Computed values

Task: estimate the DFT-PBEsol result for the Ag-Cu-Al compound Ag$_{3}$Cu$_{2}$Al$_{3}$ (P3m1).
Answer: volume 15.1 Å^3/atom

Q: What does DFT-HSE06 give for LiYS2 (I41/amd)?
A: The cell length a is 5.413 Å, the c is 11.17 Å, the density is 3.245 g/cm³, the nearest-neighbor distance averaged over all atoms is 2.708 Å and the minimum distance between any two atoms is 2.708 Å.